Simulation summary

| Formula | Case | Theory | Remark | Contribution of lanthanum 6s atomic orbitals to the molecular orbital that loses an electron on vertical ionization [%] | Contribution of lanthanum 5d atomic orbitals to the molecular orbital that loses an electron on vertical ionization [%] | Fraction of the vertically ionized orbital outside the occupied free-atom shells [%] | r_rms (ionized orbital, vertical ionization) [angstrom] |
|---|---|---|---|---|---|---|---|
| gaseous La(SH) | name: (sulfanyl)lanthanum | ωB97M-V//ωB97X-D3(BJ) | spin-contaminated; not a one-electron transition, so may not be a spectrum's first strong band | 70 | 24 | 5 | 2.3 |